Calculated properties

r2SCAN meta-GGA predicts that a substitutional Pt impurity at the Ir site (Pt$_{Ir}$) (next to 6 Ir, 2 Ru and 5 Si) in orthorhombic RuIr$_{3}$Si$_{2}$ in Pmc2$_{1}$ (1 out of 12) has an a-axis lattice constant of 3.972 angstrom, a b of 7.597 angstrom, a c-axis lattice parameter of 5.319 angstrom, a mean distance between the dopant and its 13 nearest neighbours of 2.744 angstrom and a relative change in volume per atom of 0.374 %.
GGA-PBEsol predicts that hexagonal MoTe$_{2}$ in P$\bar{6}$m2 (remark: doubtful) has an electron band mass of 0.61 m₀.
mBEEF predicts that monoclinic Ca$_{3}$HfZr$_{2}$N$_{6}$ in C2/m has a calculated largest eigenvalue gap in the neighborhood of the Fermi level of 0.977 eV and a calculated ε(lowest unoccupied) − ε(highest occupied) of 0.977 eV.
r2SCAN meta-GGA gives Sn substituting for Co in Co2AlSi2 in P-3m1 (1 in 12) a substitutional energy of 4.51 eV.
GGA-PBEsol predicts that monoclinic Pt$_{3}$Pd$_{2}$Ga in C2/m has a volume per atom of 14.7 Å³ per atom.
PBEsol+DMFT predicts that a (10-10) film of Ca3MnGa3Ge2 (about 12 Å thick (on the ordered crystal's own axes), with Sr for the outermost Ca) has a calculated energy band gap of 0.00 eV.
MACE-MPA-0 (machine-learned potential) predicts that Cd3Mg2SSeTe4Zn in Cm has a volume per atom of 31.8 Å³ per atom.
PBEsol+DMFT predicts that tetragonal Fe$_{5}$Co$_{3}$PdNi in P4mm has a largest paramagnetic-state d-shell local moment at long times of 2.462 Bohr magnetons and a largest instantaneous d-shell magnetic moment of 2.722 Bohr magnetons.
r2SCAN meta-GGA gives a neutral C monovacancy (V$_{C}$) in hexagonal Zr$_{3}$C$_{2}$Si in P6$_{3}$/mmc (supercell size: 36 atoms) a mean outward NN displacement Δr around the defect of 0.110 angstrom and a maximum atomic displacement in the host lattice of 0.372 angstrom.
vdW-DF3-opt2 gives tetragonal SrCa$_{2}$Zn$_{3}$ (110) in P4/mmm (5.2-Å-thick slab) a D(E) averaged from about 0.2 eV below to about 0.2 eV above E$_{F}$ of 0.742 states/eV per atom.
DFT-LDA predicts that a (100) film of K2CdGeSe4 (about 8 Å thick (on the ordered crystal's own axes), with Te for the outermost Se) has an ionization potential (IP) of 5.37 eV.
GGA-PBEsol gives tetragonal BaIn$_{6}$Ga$_{2}$ in P4/mmm a bulk modulus K of 43 GPa.
r²SCAN+SOC gives a neutral Cu monovacancy (V$_{Cu}$) in rhombohedral Mo$_{3}$Ir$_{2}$Cu$_{3}$ in R32 (relative to the pure elements, supercell of 32 atoms) (remark: doubtful: it includes the strain energy of another functional's geometry) an energy of formation of 0.83 eV.
GW (G₀W₀@r²SCAN) gives a substitutional Al impurity at the B site (Al$_{B}$) in tetragonal CuBO$_{2}$ in I$\bar{4}$2d (1 out of 10) a calculated largest eigenvalue gap in the neighborhood of the Fermi level of 2.189 eV and a calculated ε(lowest unoccupied) − ε(highest occupied) of 2.189 eV.
r2SCAN meta-GGA predicts that monoclinic FeAsSe (100) in P2$_{1}$/c (10.7-Å-thick slab) has a surface energy per unit area of 1.05 J/m2.
GGA-PBEsol predicts that a neutral Si monovacancy (V$_{Si}$) (site 2 of 2) in orthorhombic Sn$_{3}$Si$_{2}$ in Imma (30-atom host supercell, Sn-rich regime) has an energy of formation of 1.86 eV.
GGA-PBEsol gives tetragonal Ag$_{2}$ZnBr$_{4}$ in P$\bar{4}$2m a ρ of 4.883 g/cm³, a ⟨d$_{NN}$⟩ of 2.487 angstrom, an a-axis lattice constant of 6.046 angstrom, a c-axis lattice parameter of 5.589 angstrom and a mean interatomic distance between silver and its 4 nearest neighbouring atoms of 2.657 angstrom.
TM predicts that tetragonal MoPd$_{8}$ (110) in I4/mmm (11.6-Å-thick slab) (remark: doubtful: it includes the strain energy of another functional's geometry) has a surface energy per unit area of 1.96 J/m2.
GGA-PBEsol predicts that a neutral Al monovacancy (V$_{Al}$) in hexagonal LaPd$_{2}$Al$_{3}$ in P6/mmm (relative to the pure elements, supercell of 36 atoms) has an energy of formation of 2.14 eV.
GGA-PBEsol predicts that tetragonal Y$_{5}$Au$_{2}$Sb in I4/mcm has a D(E) averaged from about 0.4 eV below to about 0.4 eV above E$_{F}$ of 0.903 states/eV per atom.
HSEsol gives a substitutional Se impurity at the C site (Se$_{C}$) (next to 3 Hf and 3 Ti) in trigonal TiHf$_{2}$C$_{2}$N in P3m1 (1 out of 8) a D(E) averaged from about 0.4 eV below to about 0.4 eV above E$_{F}$ of 0.219 states/eV per atom.
GGA-PBEsol predicts that tetragonal Pt$_{5}$Pd (110) in P4/mmm (3.9-Å-thick slab) has a calculated energy band gap of 0.00 eV.
MACE-MPA-0 (machine-learned potential) predicts that Cs3KAg2Sb2 in Pm has an E$_{f}$ of -0.39 eV atom⁻¹.
BEEF-vdW gives the (110) surface of Sc2IrAl in P4/mmm (11.6 Å film) a surface energy per unit area of 1.48 J/m2.